Cd3Zn2Se3TeS (Cm, No. 8) by DFT-PBEsol -> calculated E_g 0.33 eV
Cs3K2AuSb2 (R-3m, No. 166) by PET-OMat-S (machine-learned potential) -> lowest zone-centre optic mode frequency (negative when imaginary) 32.28 cm⁻¹
BaZn2O3 (Immm, No. 71) by DFT-PBEsol -> lowest zone-centre optic mode frequency (negative when imaginary) 86.75 cm⁻¹, average high-frequency dielectric constant 4.887, mean long-wavelength refractive index 2.211
VNi2Te6 (C2/m, No. 12), at 1.5 GPa by HSE06+D3(BJ) -> density of electronic states g(E) within roughly 0.2 eV on either side of the Fermi level 0.280 states/eV per atom, degree of spin polarisation around E_F 36.64 %, highest spin magnetic moment among all atomic sites 2.022 μ_B